Computed values

| crystal | space group | case | theory | remark | result |
|---|---|---|---|---|---|
| ordered Hf0.5Zr0.5O2 | Cmmm, #65 | W replacing Hf (WHf) | r²SCAN with HSE06 band edges | a charge may not be stable; the carriers may be the host's own; a further charge may be stable | lowest stable defect charge state -3 e |
| m-HfO2(010) between two Mo(110) contacts (5.6 extra O/nm²) | - | added N atom (bonded to 3 Hf at 2.03 to 2.09 Å; 4.5 Å into the monoclinic HfO2(010) from the electrode's outer plane) at N on O's site (4.5 Å into the monoclinic HfO2(010) from the electrode's outer plane) in a stack | r²SCAN | one small model of the interface | ground-state Bader charge of N -1.68 e; change in the atom's electron count on creating its core hole, for bands within about 1 eV of the Fermi level 0.00 |
| CO adsorbed on the Al-terminated NiAl(100) surface | - | - | detailed balance with unit sticking on optB88-vdW//rev-vdW-DF2 | the same calculation in rev-vdW-DF2 missed its lab check on binding energies | log10 of the desorption rate constant in s⁻¹ at 200 °C -2.3; log10 of the desorption rate constant in s⁻¹ at 300 °C 1.0; log10 of the desorption rate constant in s⁻¹ at 400 °C 3.4 |
| Zr substituting for Hf at the (101) twin boundary in monoclinic HfO2 | - | charge 0, one solute atom per 0.82 nm² | PBEsol | not checked against measurements | Rice-Wang change in cleavage work per impurity atom (negative when embrittling), impurity at its minimum-energy site on either cleaved surface -0.05 eV |
| the gas-phase dissociative electron attachment e⁻ + Cr(OAc)3 → Cr(OAc)2 + OAc⁻ | - | - | B2GP-PLYP-D3(BJ)//ωB97X-D3(BJ) | not checked against measurements | 0 K thermochemical limit for the reaction 0.29 eV |
| hcp Ru (11-24)[1-100] symmetrical tilt grain boundary containing Ni | - | on Ru sites, solute coverage 3.1 atoms/nm² | LAK + Landauer transport | the same calculation in r2SCAN missed its lab check on pure metals' clean boundaries; may not be converged | solute contribution to the specific grain boundary resistance 0.013 fΩ m²; resistance-area product 0.762 fΩ m²; average reflection probability R 57.4 %; Landauer conductance divided by cross-sectional area 0.7530 ×10¹⁵ S/m² |
| alpha-Al2O3 | R-3c | F on O's site next to Ge on Al's site, charge -1, spin 1/2, about C1 symmetry, nucleus: Al with 6 O at 1.87 to 2.03 Å, 3.03 Å from the atom with the most spin | HSE06 | this charge is never the stable one; the isotropic part lacks core polarization | smallest-magnitude principal component of A(²⁷Al) 15.0 MHz; intermediate-magnitude principal component of A(²⁷Al) 15.0 MHz; principal ²⁷Al hyperfine coupling of largest magnitude 25.7 MHz |
| isolated V adatom on Rh(111) | - | - | PBEsol | the same calculation in r2SCAN+rVV10 missed its lab check on metal adatoms | adatom adsorption energy, E_ads = E(slab+atom) − E(slab) − E(atom) -5.960 eV |
| bare, unpassivated (111) Cu2O | - | O atom (in CH3O3S; bonded to S; one of 2 alike) of reacted MeSO3H (split into CH3O3S (on Cu) and H (on O)), adsorption density 0.81 nm⁻² | r²SCAN ΔSCF on r²SCAN+rVV10 geometries | its lab check passed, but had no case like this; another termination may be more stable; the surface is metastable, as it has a lower form; includes a rearrangement of the slab; other products may be lower | E_B(O 1s) (adsorbate-free surface E_vac = 0, calibrated to one experimental line) 536.67 eV; ΔE_B(O 1s) relative to the substrate line 0.94 eV; O 1s initial-state shift vs. the substrate line -0.95 eV; final-state contribution to the O 1s core-level shift relative to the substrate peak 1.89 eV |
| amorphous indium-gallium oxide (1:5 In:Ga) | - | O atom (bonded to 1 In and 2 Ga; 3.42 Å from the defect) at an O vacancy with one H 3.0 Å away (charge -1; as H on metal; the missing O was bonded to 3 Ga; the metals nearest to the vacant site are Ga at 1.4 Å, Ga at 1.7 Å, Ga at 2.2 Å, Ga at 3.5 Å and Ga at 3.5 Å) | HSE06 on r²SCAN geometries | such values missed their lab check; a learned potential made the glass; metals trap two of the electrons, and in HSE06 such forms are almost never as stable as charge +1; includes a lasting rearrangement of the glass | ¹⁷O quadrupolar coupling constant C_Q 4.66 MHz |
| tetragonal HfO2:S (P42/nmc), 3.12% anion-site substitution | - | no external stress, supercell composition Hf32O62S2 | PBEsol | the same calculation in r2SCAN+rVV10 missed its lab check; the tetragonal cell is distorted, and is tetragonal only on average | energy relative to the polar orthorhombic Pca2_1 phase 53.4 meV per formula unit |
| cubic Y2O3 | Ia-3, #206 | complex of Hf replacing Y and an O interstitial (Hf_Y–O_i), charge 0, spin 1/2, on the Y site with 6 O at a mean 2.28 Å, about C1 symmetry, nucleus: O with 1 Hf at 2.14 Å and 3 Y at 2.22 to 2.34 Å, 2.51 Å from the atom with the most spin | PBEsol on HSE06 geometries | this charge is never the stable one | a_iso(¹⁷O) -3.22 MHz; anisotropic ¹⁷O hyperfine coupling constant b (A∥ = a + 2b) -5.19 MHz; ¹⁷O quadrupole coupling constant -1.64 MHz; integrated spin magnetization in the atom's Voronoi volume 0.030 electrons |
| 3C-SiC | F-43m | Al on Si's site next to C on Si's site, 3C polytype, charge 0, spin 1/2, about Cs symmetry, nucleus: Si with 4 C at 1.86 to 1.94 Å, 1.94 Å from the atom with the most spin, mean of 2 alike | HSE06 | - | integrated spin magnetization in the atom's Voronoi volume 0.005 electrons; atomic s spin population ρ_s (PAW sphere) -0.003 electrons; p-orbital spin population in the atom's PAW sphere -0.003 electrons; d-projected spin magnetization within the atom's PAW sphere 0.008 electrons |
| a-In–Ga–Zn–O with cation ratio In:Ga:Zn = 1:4:1 | - | O atom (bonded to 2 Ga and 1 Zn; 1.67 Å from the defect) at an O vacancy (charge +2; the missing O was bonded to 2 Ga and 1 Zn; nearest metals Ga at 1.9 Å, Zn at 2.1 Å, Ga at 2.6 Å, Ga at 3.4 Å and Ga at 3.4 Å) | HSE06 on r²SCAN geometries | such values missed their lab check; a learned potential made the glass; includes a lasting rearrangement of the glass | ¹⁷O quadrupolar coupling constant C_Q 6.84 MHz |
| gas-phase ligand-exchange reaction InF3 + SiH2Cl2 → InHF2 + SiHCl2F | - | - | transition-state theory with Eckart tunneling on ωB97M-V//ωB97X-D3(BJ) | not checked against measurements; overstated, as the saddle lies below the reactants | log10 of the reaction efficiency k/k_coll at 100 °C in the high-pressure limit -3.7; log10 of the reaction efficiency k/k_coll at 200 °C in the high-pressure limit -4.0; log10 of the reaction efficiency k/k_coll at 300 °C in the high-pressure limit -4.2; log10 of the reaction efficiency k/k_coll at 400 °C in the high-pressure limit -4.3 |
| polar Pca2_1 Hf0.5Zr0.5O2(001) slab between the Ti faces of two TiN(111) electrodes shorted together | - | 8 cation planes thick, ordered alloy, rock-salt TiN strained to fit the film, single domain, polarization counted from cubic fluorite, with Ge in place of all the outermost cations at its top interface, polarized away from the top interface | r²SCAN+rVV10 | the same calculation in HSE06 missed its lab check; an interface reacted; the film became distorted at an interface | electron Schottky barrier height with polarization pointing away from the interface 2.36 eV; conduction-band offset from the electrode Fermi level (P toward the interface) 0.49 eV; p-type SBH (polarization away from the interface) 2.28 eV; Schottky barrier for holes Φ_Bp (P toward the contact) 4.15 eV |
| ferroelectric t-PbTiO3(001) (P4mm) between (001)-oriented silver plates with no voltage across them | - | N = 16 cation planes, bottom termination TiO2, top termination PbO, fcc Ag electrodes strained into registry with the film, abrupt monodomain model, P up obtained spontaneously from P down, counting from the bottom interface | r²SCAN+rVV10 | not checked against measurements; the electrode is strained by up to 5.0% | out-of-plane polar off-centering of cations relative to anions in cation plane 7 0.27 Å; out-of-plane polar off-centering of cations relative to anions in cation plane 8 0.35 Å; out-of-plane polar off-centering of cations relative to anions in cation plane 9 0.27 Å; out-of-plane polar off-centering of cations relative to anions in cation plane 10 0.35 Å; out-of-plane polar off-centering of cations relative to anions in cation plane 11 0.27 Å; out-of-plane polar off-centering of cations relative to anions in cation plane 12 0.35 Å |
| monoclinic ZrO2 | P2_1/c, #14 | Li replacing Zr (LiZr), charge -1, C1 symmetry, atom: the defect's O, with 1 O, 2 Zr and 1 Li as neighbours | r²SCAN | - | largest eigenvalue of the on-site force-constant matrix (all other atoms held fixed) 24.4 eV/Å²; middle eigenvalue of the on-site force-constant matrix with all other atoms held fixed 14.4 eV/Å²; on-site force constant along the softest direction (all other atoms fixed) 4.17 eV/Å² |
| 1L MoS2 with a top-layer S vacancy concentration of 1/16 | - | etch step CH3F(g) → CH3 (near the surface, with no covalent bond to it) + F (on 2 Mo) (CH3F breaking its C-F bond), computational cell spanning 1.40 nm² in the surface plane | RPBE//r²SCAN+rVV10 | not checked against measurements; its electronic state is in doubt | barrier height ΔE‡ above the adsorbed pre-reaction complex 1.43 eV; barrier height relative to the separated reactants 1.55 eV; activation energy of the reverse reaction 0.40 eV; overall activation barrier ΔE‡ (largest uphill difference between any state and a subsequent one) 1.55 eV |
| BH3 adsorbed on the (111) face of iridium with an existing adlayer of 1.9 acac/nm² | - | 1.61 nm² cell, acac: acetylacetonate | r²SCAN+rVV10//rev-vdW-DF2 | the same calculation in rev-vdW-DF2 missed its lab check on clean surfaces; the clean surface's cell may differ in width | adsorption energy relative to that on the clean surface (positive = destabilized) 0.13 eV |
| amorphous Ga-Zn oxide (Ga:Zn = 1:5) | - | Zn atom (bonded to 5 O at 1.98 to 2.31 Å), defect-free, quenched sample 5 | HSE06 on r²SCAN geometries | such values missed their lab check; a learned potential made the glass | ⁶⁷Zn quadrupolar coupling constant C_Q -13.3 MHz |
| rutile GeO2 | - | complex of Al replacing Ge and Ga replacing Ge (AlGe–GaGe), 0 charge state, spin-1, near-Cs symmetry | r²SCAN on HSE06 geometries | - | total spin-up minus spin-down population of the Al atoms -0.01 electrons; total spin-up minus spin-down population of the Ga atoms -0.01 electrons; total spin-up minus spin-down population of the Ge atoms -0.05 electrons; total spin-up minus spin-down population of the O atoms 2.07 electrons |
| the reaction MoO2(acac)2* + H* → MoO2(acac)* + Hacac* on Mo(111) | - | Hacac: acetylacetone (enol), acac: acetylacetonate | optB88-vdW//rev-vdW-DF2 | this method puts whole depositions too far uphill | reaction energy at infinite separation of the adsorbed species -0.06 eV |
| gas-phase dissociative ionization e⁻ + TeCl(NHtBu) → Te(NHtBu) + Cl⁺ + 2 e⁻ | - | - | r²SCAN-D4//ωB97X-D3(BJ) | not checked against measurements | 0 K thermochemical limit for the reaction 15.80 eV |